Simulation summary

We ran r²SCAN on Al1 Hf2 O1 [P6_3/mmc, #194] and found that its DOS near E_F (about ±0.2 eV) is 0.459 states/eV per atom, its arithmetic mean of the Voigt and Reuss shear moduli is 96.96 GPa, its E_VRH is 242.2 GPa, its C11 is 289.5 GPa, its C12 is 78.01 GPa and its C13 is 117.3 GPa.
We ran r²SCAN on MnFe3Co3Pt [Pmm2] (+2.4% biaxial strain in the (010) plane, other dimensions held) and found that its average nearest-neighbor distance is 2.506 Å, its shortest center-to-vertex distance in the Co coordination polyhedron is 2.412 Å and its longest Co–X distance (X = first-shell neighbor) is 3.078 Å.
We ran GGA-PBEsol on Mg2 Se5 Sn1 Sr2 [I4mm, #107] and found that its V/N is 25.9 Å3/atom.
When Cl6 Cr1 Rb1 V1 [P-31m, #162] is calculated with PBEsol+DMFT, the maximum long-time d-shell magnetic moment in the paramagnetic phase is 3.025 μ_B and the largest instantaneous d-shell moment m_inst is 3.142 μ_B.
When Ga1 Na1 S2 [I-42d, #122] is calculated with LDA, the ΔE_f is -1.03 eV atom⁻¹.
We ran GGA-PBEsol on Lu3IrCo2 [P-3m1] (on the lattice of Sc3IrCo2) and found that its DOS near E_F (about ±0.4 eV) is 0.454 states/eV per atom, its spin polarisation near the Fermi level is 2.97 % and its maximum site-projected spin moment is 0.233 μ_B.
When FePt3Mg2 [P4/mmm] is calculated with HSE12s, the theoretical band gap E_g is 0.00 eV.
When Ag9 Zn2 [C2/m, #12] is calculated with MACE-MPA-0 (machine-learned potential), the bulk modulus B is 80 GPa.
When Al4 Co1 Ir1 Rh1 [Amm2, #38] (-2% isotropic strain within the (001) plane) is calculated with HSE, the theoretical band gap E_g is 0.00 eV.
When Al1 Co4 Sn1 Zr4 [C2/m, #12] is calculated with r2SCAN-L, the DOS near E_F (about ±0.2 eV) is 1.022 states/eV per atom.
We ran r²SCAN on Ba1 Co3 Ni2 [P6/mmm, #191] (remark: without LO-TO splitting) and found that its highest optical phonon frequency at Γ is 250 1/cm.
When Ba2 Cd1 P2 [Cmc2_1, #36] is calculated with PET-MAD-S 1.6 (machine-learned potential), the lowest optical phonon frequency at Γ (imaginary shown as negative) is 60.08 1/cm.
We ran GGA-PBEsol on Be1 Cu2 Hf1 Te4 [I-4, #82] and found that its V/N is 26.3 Å3/atom.
We ran HISS on AgCo7 [P-6m2] and found that its net magnetization is 1.83 Bohr magnetons per atom.
When PbHg4S3Se2 [C2/m] (on the lattice of PbCd4S3Se2) is calculated with N12, the DOS near E_F (about ±0.2 eV) is 0.138 states/eV per atom.
We ran HSE on tungsten carbide [P2_13, #198] (remark: doubtful: it includes the strain energy of another functional's geometry) and found that its ΔE_f is 0.84 eV atom⁻¹. In experiments on WC (P-6m2), the formation enthalpy is -37.7 kJ/mol (298 K).
We ran WC on Li2ZnSnS4 [P-42c] and found that its direction-averaged hole mass m_h (harmonic mean) is 0.580 m_0.
We ran WC on Co1 Ni1 Si2 V2 [P-4m2, #115] (+1% isotropic strain within the (001) plane) (remark: doubtful) and found that its spin polarisation near the Fermi level is 25.02 %.
When C1 N4 Si1 Sr2 [C2/m, #12] ((001) biaxial strain, ε_∥ = -2.4%, ε_⊥ = 0) is calculated with MACE-MPA-0 (machine-learned potential), the energy relative to the unstrained structure is 9.534 meV/atom and the avg. in-plane stress (+ = tension) is -3.531 GPa.
When Ge3 Mo5 [I4/mcm, #140] (+0.75% axial strain in the [001] direction) is calculated with r²SCAN, the mean ε_trans is -0.182 %.
When Ag1 K5 O2 Pt1 [P4/mmm, #123] is calculated with AM05, the DOS near E_F (about ±0.2 eV) is 0.911 states/eV per atom, the arithmetic mean of the Voigt and Reuss shear moduli is 12.65 GPa, the E_VRH is 32.53 GPa, the C11 is 50.23 GPa, the C12 is 7.61 GPa and the C13 is 10.59 GPa.
When magnesium metal [I4/mmm, #139] is calculated with r2SCAN+rVV10, the C44 is 36.05 GPa.
When Pb5 Se6 Zn1 [C2/m, #12] (+1% axial strain in the [001] direction) is calculated with r²SCAN, the length of lattice vector a is 18.73 Å, the b-axis lattice constant is 4.320 Å, the lattice parameter c is 8.727 Å, the density is 7.699 g/cm3, the average nearest-neighbor distance is 2.815 Å and the shortest center-to-vertex distance in the Zn coordination polyhedron is 2.447 Å.
We ran SOGGA on Ag1 Cd2 Mg1 Te4 [Ama2, #40] and found that its DOS near E_F (about ±0.4 eV) is 0.437 states/eV per atom.